Simulation summary

reaction SiH3CH3* → SiH2CH3* + H* on Si-terminated PtSi(011) (axes b < a < c) precovered with 5.1 F per nm², 1.58 nm² cell; r²SCAN+rVV10//rev-vdW-DF2 (remark: the same calculation in rev-vdW-DF2 missed its lab check on clean surfaces' barriers; it binds differently on the clean surface); transition-state destabilisation relative to the clean surface, both energies referenced to the gas (positive = less stable) 0.01 eV
adsorbed HCl splitting into Cl* and H* on the Al/Rh-terminated RhAl (110) facet precovered with 6.9 Cl per nm², 1.01 nm² cell; RPBE//rev-vdW-DF2 (remark: the clean surface's value is doubtful); transition-state destabilisation relative to the clean surface, both energies referenced to the gas (positive = less stable) 0.31 eV
surface reaction Ir(hfac)(CO)2* -> Ir(hfac)(CO)* + CO* over the (111) facet of Ir precovered with 15.5 Zn per nm², 1.61 nm² cell, hfac: hexafluoroacetylacetonate; optB88-vdW//rev-vdW-DF2 (remark: the same calculation in rev-vdW-DF2 missed its lab check on clean surfaces' barriers; it binds differently on the clean surface); transition-state destabilisation relative to the clean surface, both energies referenced to the gas (positive = less stable) 2.50 eV
Rh(acac)(CO)2* → Rh(acac)(CO)* + CO* on Rh(211) with 11.2 B per nm² preadsorbed, 1.78 nm² cell, acac: acetylacetonate; RPBE//rev-vdW-DF2 (remark: the surface itself rearranges; it binds differently on the clean surface); transition-state destabilisation relative to the clean surface, both energies referenced to the gas (positive = less stable) 0.59 eV
the reaction CO2* → CO* + O* on Ni/Si-terminated NiSi(111) precovered with 8.6 CO per nm², 1.16 nm² cell; r²SCAN+rVV10//rev-vdW-DF2 (remark: the same calculation in rev-vdW-DF2 missed its lab check on clean surfaces' barriers); transition-state destabilisation relative to the clean surface, both energies referenced to the gas (positive = less stable) 0.47 eV
reaction Ti(C6H6)2* → Ti(cyclo[CCHCHCHCHCH])(C6H6)* + H* on Si-terminated C54-TiSi2(111) precovered with 3.9 N(CH3)2 per nm², 1.82 nm² cell; RPBE//rev-vdW-DF2 (remark: the surface itself rearranges; the layer rearranges into a higher form than its reference, and a lower one may exist; the search may have missed a lower arrangement of the layer; it binds differently on the clean surface); transition-state destabilisation relative to the clean surface, both energies referenced to the gas (positive = less stable) 2.90 eV
decomposition of MoO2Br2* to MoO2Br* + Br* over silicon-terminated tetragonal MoSi2(112) with preadsorbed molybdenum (19.4 atoms/nm²), 1.24 nm² cell; rev-vdW-DF2 (remark: this method missed its lab check on clean surfaces' barriers; the surface itself rearranges; the layer rearranges into a lower form than its reference; only an estimate, as no saddle converged; the clean surface's value is doubtful); transition-state destabilisation relative to the clean surface, both energies referenced to the gas (positive = less stable) -4.47 eV
the reaction SiCl4* → SiCl3* + Cl* on Co/Si-terminated CoSi(100) precovered with 13.7 Si per nm², 1.17 nm² cell; r²SCAN+rVV10//rev-vdW-DF2 (remark: the same calculation in rev-vdW-DF2 missed its lab check on clean surfaces' barriers; the saddle is mainly another motion than the bond's breaking; the slab's lower magnetic state isn't used; it binds differently on the clean surface); transition-state destabilisation relative to the clean surface, both energies referenced to the gas (positive = less stable) 0.35 eV
dissociation of adsorbed MoO2F2 into adsorbed MoOF2 and O on F-precovered Mo(110) (10.7 F atoms per nm²), 1.12 nm² cell; optB88-vdW//rev-vdW-DF2 (remark: the same calculation in rev-vdW-DF2 missed its lab check on clean surfaces' barriers; the layer has a lower arrangement that the search missed; the layer rearranges into a higher form than its reference, and a lower one may exist; the clean surface was searched harder than the layer; only an estimate, as no saddle converged); transition-state destabilisation relative to the clean surface, both energies referenced to the gas (positive = less stable) 1.07 eV
cleavage of one Al–CH3CH(CH2)CH3 bond in adsorbed Al(CH3CH(CH2)CH3)3 to give Al(CH3CH(CH2)CH3)2* + CH3CH(CH2)CH3* on the mixed-terminated (Al/Ni) NiAl(110) slab precovered by 6.1 Cl atoms per nm², 1.64 nm² cell; RPBE//rev-vdW-DF2 (remark: the saddle has no imaginary mode on a rigid slab; the layer rearranges into a higher form than its reference, and a lower one may exist; the search may have missed a lower arrangement of the layer; the saddle is mainly another motion than the bond's breaking; it binds differently on the clean surface); transition-state destabilisation relative to the clean surface, both energies referenced to the gas (positive = less stable) 0.90 eV
the reaction Cu(hfac)2* → Cu(CF3C(O)CC(CF3)O)(hfac)* + H* on Al-terminated θ-CuAl2(001) precovered with 2.7 C2H5 per nm², 1.83 nm² cell, hfac: hexafluoroacetylacetonate; r²SCAN+rVV10//rev-vdW-DF2 (remark: the same calculation in rev-vdW-DF2 missed its lab check on clean surfaces' barriers; the surface itself rearranges; a lower path, on which other bonds change too, may exist; it binds differently on the clean surface; further bonds break past the saddle); transition-state destabilisation relative to the clean surface, both energies referenced to the gas (positive = less stable) 0.58 eV
reaction Ru(CH2CHCHCH2)(PhEt)* → Ru(CH2CHCHCH)(PhEt)* + H* on Ru(10-15) precovered with 5.9 O per nm², 1.69 nm² cell, PhEt: ethylbenzene; r²SCAN+rVV10//rev-vdW-DF2 (remark: the same calculation in rev-vdW-DF2 missed its lab check on clean surfaces' barriers; the layer rearranges into a higher form than its reference, and a lower one may exist; the search may have missed a lower arrangement of the layer; it binds differently on the clean surface); transition-state destabilisation relative to the clean surface, both energies referenced to the gas (positive = less stable) 1.47 eV
reaction ScCp2Cl* → Sc(cyclo[CCHCHCHCH])CpCl* + H* on Al/Sc-terminated Al3Sc(111) precovered with 3.4 CH3CH(CH2)CH3 per nm², 2.03 nm² cell; RPBE//rev-vdW-DF2 (remark: it binds differently on the clean surface); transition-state destabilisation relative to the clean surface, both energies referenced to the gas (positive = less stable) 2.97 eV
reaction Rh(Me-amd)(CO)* → Rh(Me-amd)* + CO* on Si-terminated MnP-type RhSi(011) (axes b < a < c) precovered with 15.2 Si per nm², 1.58 nm² cell, Me-amd: N,N'-dimethylacetamidinate; optB88-vdW//rev-vdW-DF2 (remark: the same calculation in rev-vdW-DF2 missed its lab check on clean surfaces' barriers; the barrier may be far too high, as the path may not begin at the reactant's lowest pose; the surface itself rearranges); transition-state destabilisation relative to the clean surface, both energies referenced to the gas (positive = less stable) -1.02 eV
the reaction Ni(CO)4* → Ni(CO)3* + CO* on Si-terminated NiSi2(111) precovered with 5.2 H per nm², 1.15 nm² cell; r²SCAN+rVV10//rev-vdW-DF2 (remark: the same calculation in rev-vdW-DF2 missed its lab check on clean surfaces' barriers); transition-state destabilisation relative to the clean surface, both energies referenced to the gas (positive = less stable) -0.15 eV
SiHCl3* scission to SiHCl2* + Cl* on Si-terminated IrSi (011) (axis convention b < a < c) precovered by 7.6 Si nm⁻², 1.57 nm² cell; optB88-vdW//rev-vdW-DF2 (remark: the same calculation in rev-vdW-DF2 missed its lab check on clean surfaces' barriers; the clean surface's value is doubtful; the saddle is mainly another motion than the bond's breaking); transition-state destabilisation relative to the clean surface, both energies referenced to the gas (positive = less stable) 0.25 eV
reaction RuCp2* → Ru(cyclo[CCHCHCHCH])(Cp)* + H* on Al-terminated RuAl(100) precovered with 16.1 H per nm², 1.61 nm² cell; r²SCAN+rVV10//rev-vdW-DF2 (remark: the same calculation in rev-vdW-DF2 missed its lab check on clean surfaces' barriers; the barrier may be too high, as the path starts above the reactants' lowest state; the barrier may be too low, as DFT didn't follow the whole path; it binds differently on the clean surface); transition-state destabilisation relative to the clean surface, both energies referenced to the gas (positive = less stable) -1.38 eV
the reaction Ir(CH2CHCH)* → Ir* + CH2CHCH* on Al/Ir-terminated IrAl(110) precovered with 5.9 Al(CH3) per nm², 1.02 nm² cell; rev-vdW-DF2 (remark: this method missed its lab check on clean surfaces' barriers; the clean surface was searched harder than the layer; the saddle is mainly another motion than the bond's breaking); transition-state destabilisation relative to the clean surface, both energies referenced to the gas (positive = less stable) 0.11 eV
the reaction SiH2I2* → SiH2I* + I* on Si-terminated NbSi2(10-12) precovered with 7.8 CH3 per nm², 1.53 nm² cell; rev-vdW-DF2 (remark: this method missed its lab check on clean surfaces' barriers; the saddle has no imaginary mode on a rigid slab; the surface itself rearranges; the layer rearranges into a higher form than its reference, and a lower one may exist; may include a further rebuilding of the surface; an earlier saddle may be higher; it binds differently on the clean surface); transition-state destabilisation relative to the clean surface, both energies referenced to the gas (positive = less stable) 2.02 eV